Simulation summary

With DFT (PBEsol), we obtain for MnFeCo2 [P2/m] (-1.2% biaxial strain in the (010) plane) (remark: doubtful) an average DOS within approximately ±0.2 eV of the Fermi level of 1.376 states/eV per atom.

Calculations on rhombohedral zinc silicon nitride [R3m, #160] ((0001) in-plane biaxial strain of +1.2%) with DFT-LDA yield a calculated lowest direct band-gap energy E_dir of 0.885 eV.

With DFT-LDA, we obtain for Cd2HgTe3 [P3m1] a bulk elastic modulus of 45 GPa.

Calculations on monoclinic NiFeP₂Br₂ [Pm, #6] (pressure: 6 GPa) with DFT (PBEsol) yield an average volume per atom of 15.6 A^3/atom.

Calculations on La4Y2O9 [R3] (+0.5% biaxial strain in the (0001) plane) with MACE-MPA-0 (machine-learned potential) yield an average volume per atom of 15.8 A^3/atom.

Calculations on hexagonal CuNi [P6̄m2, #187] with DFT (r2SCAN) yield a formation energy from the elements of 0.05 eV per atom.

With revPBE, we obtain for orthorhombic MoTiHf₂Si₄ [Pmmm, #47] (pressure: 6 GPa) (remark: doubtful) an average DOS within approximately ±0.2 eV of the Fermi level of 0.569 states/eV per atom.

With PET-MAD-S 1.6+D3(BJ) (machine-learned potential), we obtain for B20 osmium monosilicide a lowest optical phonon frequency at Γ (imaginary shown as negative) of 111.1 cm^-1.